tetragonal Ti3Mn2Cu [#123] by r2SCAN -> quadrupole coupling size (Cu) 4.92 MHz, highest NQR line (Cu) 2.46 MHz
rhombohedral CoCr2TiO6 [#146] by r²SCAN+U -> quadrupole coupling size (Ti) 18.6 MHz, highest NQR line (Ti) 3.99 MHz
HfZrPd2 [P4/mmm] by r2SCAN -> quadrupole coupling size (Zr) 0.643 MHz, highest NQR line (Zr) 0.193 MHz, field gradient Vzz (Pd) 0.65 ×10²¹ V/m², field gradient's asymmetry (Pd) 0.57, quadrupole coupling size (Pd) 10.3 MHz, highest NQR line (Pd) 2.93 MHz
Cr2AsP [Pmmn] by r2SCAN -> quadrupole coupling size (As) 16.4 MHz, highest NQR line (As) 8.23 MHz, field gradient Vzz (P) -0.19 ×10²¹ V/m², field gradient's asymmetry (P) 0.06
ScNi2Ag [P4/mmm] by r2SCAN -> quadrupole coupling size (Ni) 14.1 MHz, highest NQR line (Ni) 7.45 MHz, field gradient Vzz (Ag) -3.68 ×10²¹ V/m², field gradient's asymmetry (Ag) 0.00
K2CaYbBi2 [P-4m2] by r²SCAN+rVV10 -> quadrupole coupling size (Ca) 1.15 MHz, highest NQR line (Ca) 0.246 MHz, field gradient Vzz (Bi) 9.60 ×10²¹ V/m², field gradient's asymmetry (Bi) 0.08, quadrupole coupling size (Bi) 98.0 MHz, highest NQR line (Bi) 16.3 MHz
tetragonal SrGa2Al2 [#139] by r2SCAN -> quadrupole coupling size (Ga) 28.0 MHz, highest NQR line (Ga) 14.0 MHz, field gradient Vzz (Al) -1.20 ×10²¹ V/m², field gradient's asymmetry (Al) 0.00, quadrupole coupling size (Al) 4.25 MHz, highest NQR line (Al) 1.28 MHz
tetragonal La2MgIr4Si3 [#115] by r2SCAN -> quadrupole coupling size (Mg) 2.05 MHz, highest NQR line (Mg) 0.615 MHz
trigonal K2LiRhBr6 [#164] by r²SCAN+rVV10 -> quadrupole coupling size (Br) 277 MHz, highest NQR line (Br) 139 MHz
orthorhombic Cs3ScBi2 [#72] by r²SCAN+rVV10 -> quadrupole coupling size (Bi) 142 MHz, highest NQR line (Bi) 23.4 MHz
Mg2ZrO4 [C2/m] by r2SCAN -> quadrupole coupling size (Zr) 58.5 MHz, highest NQR line (Zr) 16.6 MHz
trigonal TiCrAlC [#164] by r2SCAN -> quadrupole coupling size (Cr) 3.01 MHz, highest NQR line (Cr) 1.54 MHz, field gradient Vzz (Al) -3.84 ×10²¹ V/m², field gradient's asymmetry (Al) 0.06, quadrupole coupling size (Al) 13.6 MHz, highest NQR line (Al) 4.08 MHz
hexagonal YbGaGe [#194] by r2SCAN -> quadrupole coupling size (Ge) 17.2 MHz, highest NQR line (Ge) 2.87 MHz
NaCuAlF6 [C2/c] by r²SCAN+U -> quadrupole coupling size (Cu) 160 MHz, highest NQR line (Cu) 80.3 MHz, field gradient Vzz (Al) -0.68 ×10²¹ V/m², field gradient's asymmetry (Al) 0.44, quadrupole coupling size (Al) 2.40 MHz, highest NQR line (Al) 0.697 MHz
tetragonal Ca2Rh4GeAs3 [#115] by r2SCAN -> quadrupole coupling size (Ge) 48.7 MHz, highest NQR line (Ge) 8.11 MHz
LiVN2 [Pna21] by r2SCAN -> quadrupole coupling size (V) 2.33 MHz, highest NQR line (V) 0.460 MHz
rhombohedral La2YCu2Ga2 [#166] by r2SCAN -> quadrupole coupling size (Ga) 25.2 MHz, highest NQR line (Ga) 12.6 MHz
ErNiGa2 [Cmcm] by r2SCAN -> quadrupole coupling size (Ga) 25.7 MHz, highest NQR line (Ga) 12.9 MHz
orthorhombic BaSr10Ca2 [#69] by r2SCAN -> quadrupole coupling size (Ca) 1.25 MHz, highest NQR line (Ca) 0.267 MHz
orthorhombic NiCuAuZn [#47] by r2SCAN -> quadrupole coupling size (Cu) 13.4 MHz, highest NQR line (Cu) 6.72 MHz, field gradient Vzz (Zn) -1.17 ×10²¹ V/m², field gradient's asymmetry (Zn) 0.69, quadrupole coupling size (Zn) 3.44 MHz, highest NQR line (Zn) 0.957 MHz
tetragonal CaMgPd2 [#123] by r2SCAN -> quadrupole coupling size (Mg) 0.623 MHz, highest NQR line (Mg) 0.187 MHz, field gradient Vzz (Pd) 6.66 ×10²¹ V/m², field gradient's asymmetry (Pd) 0.72, quadrupole coupling size (Pd) 106 MHz, highest NQR line (Pd) 29.5 MHz
monoclinic Hf2Zr2C3 [#12] by r2SCAN -> quadrupole coupling size (Zr) 34.8 MHz, highest NQR line (Zr) 10.2 MHz
rhombohedral La2MgPt6B [#166] by r2SCAN -> quadrupole coupling size (Mg) 18.6 MHz, highest NQR line (Mg) 5.58 MHz, field gradient Vzz (B) -0.25 ×10²¹ V/m², field gradient's asymmetry (B) 0.00, quadrupole coupling size (B) 0.249 MHz, highest NQR line (B) 0.125 MHz
tetragonal CaPd3Ge [#99] by r2SCAN -> quadrupole coupling size (Ge) 40.5 MHz, highest NQR line (Ge) 6.74 MHz
tetragonal CePdGeH [#129] by r2SCAN -> quadrupole coupling size (Ge) 21.9 MHz, highest NQR line (Ge) 3.65 MHz, field gradient Vzz (H) -0.11 ×10²¹ V/m², field gradient's asymmetry (H) 0.18, quadrupole coupling size (H) 0.0075 MHz, highest NQR line (H) 0.006 MHz
hexagonal Y3IrPtAgIn3 [#174] by r2SCAN -> quadrupole coupling size (In) 184 MHz, highest NQR line (In) 30.2 MHz
orthorhombic BaCuPuSe3 [#63] by r²SCAN+rVV10 -> quadrupole coupling size (Cu) 6.84 MHz, highest NQR line (Cu) 3.59 MHz
monoclinic RbVBP2O8(OH) [#14] by r²SCAN+U -> quadrupole coupling size (V) 9.85 MHz, highest NQR line (V) 2.10 MHz, field gradient Vzz (H) 4.31 ×10²¹ V/m², field gradient's asymmetry (H) 0.07, quadrupole coupling size (H) 0.298 MHz, highest NQR line (H) 0.228 MHz
orthorhombic Sc2NbCo2 [#71] by r2SCAN -> quadrupole coupling size (Nb) 62.6 MHz, highest NQR line (Nb) 9.75 MHz, field gradient Vzz (Co) 0.64 ×10²¹ V/m², field gradient's asymmetry (Co) 0.82, quadrupole coupling size (Co) 6.48 MHz, highest NQR line (Co) 1.29 MHz
triclinic C22H27CoO6Ti [#1] by r²SCAN+rVV10 -> quadrupole coupling size (Co) 6.78 MHz, highest NQR line (Co) 1.45 MHz
rhombohedral Y4CuZn2Ga [#166] by r2SCAN -> quadrupole coupling size (Zn) 0.826 MHz, highest NQR line (Zn) 0.248 MHz, field gradient Vzz (Ga) -0.79 ×10²¹ V/m², field gradient's asymmetry (Ga) 0.00, quadrupole coupling size (Ga) 3.27 MHz, highest NQR line (Ga) 1.63 MHz
CrV(P2O7)2 [P1] by r²SCAN+U -> quadrupole coupling size (V) 4.02 MHz, highest NQR line (V) 0.837 MHz